Simulation summary

Formula & Symmetry & Case & Theory & Remark & Result \\
\hline
Ti$_3$Nb$_2$V$_2$ intermetallic & C2/m & - & r2SCAN-L & - & density of states within about 0.2 eV of the Fermi energy 1.488 states/eV per atom \\
VNi$_5$Cu$_2$ intermetallic & I4/mmm & +1.2% (001) biaxial strain & r²SCAN & - & density of states within about 0.2 eV of the Fermi energy 0.634 states/eV per atom; ΔE vs. the undeformed cell 1.741 meV/atom; mean in-plane stress (negative in compression) 2.197 GPa \\
CoPtPdCu & F-43m & - & GGA-PBEsol & - & density of states within about 0.2 eV of the Fermi energy 1.494 states/eV per atom; average electron speed at the Fermi level 1.749 10⁵ m/s; spin polarization near the Fermi level -86.16 %; maximum site-projected spin moment 2.050 μB \\
strontium bismuth oxide (Sr$_3$BiO$_6$) & R$\bar{3}$ & - & r²SCAN & doubtful: the average over energy may be far from the value at the Fermi level itself, and can even change the other way & density of states within about 0.2 eV of the Fermi energy 1.199 states/eV per atom \\
Hf3TiCr2Si4 & Amm2 & -1% uniaxial strain along [100] & HSE & - & density of states within about 0.2 eV of the Fermi energy 0.282 states/eV per atom; ΔE vs. the undeformed cell 0.989 meV/atom; σ (uniaxial, tension positive) -2.113 GPa \\
ZrNbW intermetallic & Imma & - & LAK & - & density of states within about 0.2 eV of the Fermi energy 1.075 states/eV per atom \\
Pd$_3$RuGe$_2$Si$_2$ & P4mm & +1.5% (001) biaxial strain, out-of-plane dimension fixed & r²SCAN & - & density of states within about 0.2 eV of the Fermi energy 0.188 states/eV per atom; spin polarization near the Fermi level 14.55 %; maximum site-projected spin moment 0.622 μB; ΔE vs. the undeformed cell 6.640 meV/atom; mean in-plane stress (negative in compression) 4.824 GPa \\
In$_4$NPAs$_2$ & P3m1 & at p = 1 GPa & GGA-PBEsol & - & density of states within about 0.2 eV of the Fermi energy 0.105 states/eV per atom \\
scandium cobalt arsenide (Sc$_2$CoAs) & Amm2 & +2.4% (010) biaxial strain & mBEEF & - & density of states within about 0.2 eV of the Fermi energy 0.439 states/eV per atom; average electron speed at the Fermi level 2.022 10⁵ m/s \\
Ti3Co7 & C2/m & at 10 GPa & HSE & - & density of states within about 0.2 eV of the Fermi energy 0.367 states/eV per atom \\
Fe$_3$CoPdIr intermetallic & P3m1 & - & MS-PBEl & - & density of states within about 0.2 eV of the Fermi energy 0.929 states/eV per atom; spin polarization near the Fermi level -14.03 %; maximum site-projected spin moment 2.897 μB \\
ZrCoNi$_6$ intermetallic & P4/mmm & - & r²SCAN & - & density of states within about 0.2 eV of the Fermi energy 0.985 states/eV per atom; spin polarization near the Fermi level -75.41 %; G$_{Hill}$ 78.65 GPa; modulus of elasticity (Hill average) 207.9 GPa; C$_{11}$ 315.4 GPa; C$_{12}$ 107.5 GPa \\
Ti3Mo2Cu & P4/mmm & - & HISS & - & density of states within about 0.2 eV of the Fermi energy 0.721 states/eV per atom; C$_{11}$ 223.2 GPa; C$_{12}$ 129.7 GPa; C$_{13}$ 106.3 GPa; C$_{33}$ 231.9 GPa; C$_{44}$ -227.7 GPa \\
ZnGa$_3$ intermetallic & P4/mmm & +1.5% strain along [110], no Poisson relaxation & GGA-PBEsol & - & density of states within about 0.2 eV of the Fermi energy 0.402 states/eV per atom; average electron speed at the Fermi level 11.81 10⁵ m/s; σ (uniaxial, tension positive) 1.698 GPa \\
AgCu intermetallic & P4/mmm & uniaxial strain ε = -0.75% along [110] & GGA-PBEsol & - & density of states within about 0.2 eV of the Fermi energy 0.285 states/eV per atom; average electron speed at the Fermi level 10.04 10⁵ m/s; ΔE vs. the undeformed cell 0.137 meV/atom; σ (uniaxial, tension positive) -0.505 GPa \\
B11 AuTi & P4/nmm & uniaxial strain ε = +0.8% along [001] & vdW-DF & - & density of states within about 0.2 eV of the Fermi energy 0.545 states/eV per atom; average electron speed at the Fermi level 3.967 10⁵ m/s \\
Ca2HfNb3Ir4 & C222 & - & TPSS & - & density of states within about 0.2 eV of the Fermi energy 0.395 states/eV per atom \\
MgTaRh2 & Fm-3m & - & r2SCAN+SOC & - & density of states within about 0.2 eV of the Fermi energy 0.701 states/eV per atom \\
BaLi$_2$Ga intermetallic & R$\bar{3}$m & constrained to the BaCu$_2$Ga lattice & optB86b-vdW & - & density of states within about 0.2 eV of the Fermi energy 0.636 states/eV per atom; average electron speed at the Fermi level 4.258 10⁵ m/s \\
HfNiGa & P-62m & - & GGA-PBEsol & - & density of states within about 0.2 eV of the Fermi energy 0.321 states/eV per atom \\
Mn$_6$PtAl intermetallic & Pm$\bar{3}$ & - & r²SCAN & - & density of states within about 0.2 eV of the Fermi energy 0.570 states/eV per atom; spin polarization near the Fermi level -36.51 %; G$_{Hill}$ 59.17 GPa; modulus of elasticity (Hill average) 148.2 GPa; C$_{11}$ 212.0 GPa; C$_{12}$ 43.84 GPa \\
calcium magnesium palladium silicide (CaMgPd$_2$Si$_2$) & P$\bar{3}$m1 & - & r2SCAN+rVV10 & - & density of states within about 0.2 eV of the Fermi energy 0.391 states/eV per atom \\
platinum telluride (PtTe) & R$\bar{3}$m & +0.75% shear, axes [11$\bar{2}$0] and [1$\bar{1}$00] & r2SCAN+D3(BJ) & - & density of states within about 0.2 eV of the Fermi energy 0.439 states/eV per atom; average electron speed at the Fermi level 8.420 10⁵ m/s; ΔE vs. the undeformed cell 0.165 meV/atom; tangential stress 0.300 GPa \\
yttrium rhodium phosphide (YRh$_2$P$_2$) & P4/nmm & uniaxial strain ε = -1% along [001] & GGA-PBEsol & - & density of states within about 0.2 eV of the Fermi energy 0.502 states/eV per atom; ΔE vs. the undeformed cell 0.933 meV/atom; σ (uniaxial, tension positive) -1.734 GPa \\